When tetragonal CdIn<sub>16</sub>Ge<sub>7</sub>Te<sub>32</sub> (space group I-4) is calculated with PBEsol, the volume per atom is 35.0 Å³/atom.
When a (001)-oriented tetragonal Gd<sub>2</sub>CoAl<sub>4</sub>Ge<sub>2</sub> surface (space group I4/mmm) is calculated with r²SCAN, the specific surface energy is 0.92 J/m².
We ran r2SCAN+rVV10, against HSE06's band edges on an interstitial nitrogen atom (N<sub>i</sub>) in anti-Ruddlesden–Popper Ca<sub>4</sub>Bi<sub>2</sub>O and found that its acceptor ionization energy ΔE<sub>A</sub> from the valence band edge is 0.25 eV and its ionization energy of the deepest defect level, measured from the nearer band edge is 0.25 eV.
When cristobalite-type boron arsenate is calculated with r²SCAN, the formation enthalpy is -1.80 eV per atom.
We ran RPBE on a (100)-oriented orthorhombic Sr<sub>2</sub>Pd surface (space group Pnma) (remark: relaxed again to a c axis 13% longer than its try's) and found that its energy of oxygen adsorption with the revised Perdew–Burke–Ernzerhof (RPBE) functional is -2.22 eV.
We ran r²SCAN on rhombohedral Ba<sub>3</sub>Lu<sub>4</sub>O<sub>9</sub> (space group R3) and found that its ρ is 8.07 g/cm3, its energy relative to competing phases is -12 meV/atom and its cohesive energy of the solid is 6.55 eV per atom.
We ran r²SCAN on a neutral N vacancy in Ba6SnSbN2 (space group P-6m2) and found that its change in net magnetic moment per vacancy is -4.21 Bohr magnetons.
When the (021) surface of GdScO3 (space group Pnma) is calculated with r2SCAN+rVV10, the specific surface energy is 1.86 J/m².
When Sr5SeS4 (space group I4/mmm) is calculated with TDDFT on the F centre (PBE0, in an embedded cluster), the TDDFT ⟨E<sub>abs</sub>⟩ of the F center is 2.50 eV, the lowest F-center absorption energy (TDDFT) is 2.41 eV and the splitting of the F-center band components at the TD-DFT level is 0.14 eV.
When a (001)-oriented orthorhombic Y<sub>3</sub>SiN<sub>2</sub> surface (space group Pmmn) is calculated with r2SCAN+rVV10, the specific surface energy is 1.29 J/m².
We ran r²SCAN on tetragonal Cu<sub>2</sub>IrGa (space group P4/mmm) and found that its formation enthalpy is -0.21 eV per atom.
We ran r²SCAN on La6IrO12 (space group R-3) and found that its bulk modulus B<sub>0</sub> is 130 GPa.
We ran r²SCAN on trigonal K<sub>3</sub>BrCl<sub>2</sub> (space group P-3m1) and found that its bulk modulus B<sub>0</sub> is 18 GPa.
We ran r²SCAN on Aurivillius-phase lead bismuth niobate (space group Cmc2<sub>1</sub>) and found that its formation enthalpy is -2.16 eV per atom.
We ran r²SCAN on HfTi3CN3 (space group R3m) and found that its formation enthalpy is -1.69 eV per atom.
We ran r²SCAN on trigonal Ti<sub>3</sub>WRh<sub>2</sub> (space group P-3m1) and found that its ρ is 9.88 g/cm3, its energy relative to competing phases is 17 meV/atom, its cohesive energy of the solid is 6.08 eV per atom and its density of states at the Fermi level is 0.25 per eV per atom.
When β-Zn2V2O7 (space group C2/m) is calculated with HSE06, the computed bandgap is 3.56 eV.
When a (001)-oriented tetragonal Ca<sub>2</sub>CoRu<sub>3</sub>B<sub>4</sub> surface (space group P-4m2) is calculated with RPBE, the energy of hydrogen adsorption with the revised Perdew–Burke–Ernzerhof (RPBE) functional is -0.37 eV, the energy of adsorption of CO (GGA-RPBE) is -1.485 eV and the difference in adsorption energy (H minus CO) calculated with the RPBE functional is 1.12 eV.
When SnAsTe3 (space group R3m) is calculated with the RPA on formation and cohesion (on r2SCAN's orbitals) (remark: from white Sn and grey As), the ΔE<sub>f</sub>^RPA is -0.08 eV per atom.
We ran DD-r2SCANH with spin-orbit coupling on Ag2W2O7 (space group P-1) and found that its computed bandgap is 3.42 eV.
When the (0001) surface of BiSb2Te4 (space group R-3m) is calculated with r2SCAN+D4, the work function Φ is 4.33 eV.
We ran r2SCAN+rVV10 on a (301)-oriented orthorhombic AgZnGaSe<sub>3</sub> surface (space group C222) and found that its specific surface energy is 0.47 J/m².
When pseudowollastonite-type strontium metasilicate is calculated with r2SCAN+rVV10, the G is 45 GPa and the modulus of elasticity is 115 GPa.
We ran r²SCAN on cubic Co<sub>10</sub>SnB<sub>3</sub> (space group Fm-3m) and found that its magnetic moment is 0.81 μB/atom.
When rhombohedral NiCu<sub>6</sub> (space group R-3m) is calculated with r²SCAN, the magnetic moment is 0.00 μB/atom.
We ran r2SCAN+rVV10 on hexagonal Ba<sub>3</sub>Bi<sub>2</sub>MgO<sub>9</sub> (space group P6<sub>3</sub>/mmc) and found that its computed bandgap is 1.94 eV.
When a (101)-oriented tetragonal AgInSnSe<sub>4</sub> surface (space group I-4) is calculated with r2SCAN+rVV10, the specific surface energy is 0.51 J/m².
When a (112)-oriented tetragonal Ag<sub>4</sub>O<sub>3</sub> surface (space group I4<sub>1</sub>/amd) is calculated with r²SCAN, the specific surface energy is 0.63 J/m².
We ran r2SCAN's bands with HSE06's correction to the gap (without spin-orbit coupling) on trigonal Ag<sub>2</sub>GaAlO<sub>4</sub> (space group P-3m1) (temperature: 300, carriers: holes, doping: 19) and found that its computed band gap of the band structure used is 2.42 eV.
We ran r²SCAN on orthorhombic Nb<sub>2</sub>Ga<sub>3</sub> (space group Fdd2) and found that its ρ is 8.22 g/cm3, its energy relative to competing phases is 40 meV/atom, its cohesive energy of the solid is 4.63 eV per atom and its density of states at the Fermi level is 0.46 per eV per atom.
We ran LDA on orthorhombic Ti<sub>6</sub>Ge<sub>5</sub> (space group Ibam) and found that its ρ is 6.52 g/cm3, its energy relative to competing phases is 12 meV/atom and its density of states at the Fermi level is 0.89 per eV per atom.
We ran r2SCAN+rVV10 on a (100)-oriented stibnite antimony sulfide surface (space group Pnma) and found that its E<sub>vac</sub> − E<sub>VBM</sub> is 5.70 eV.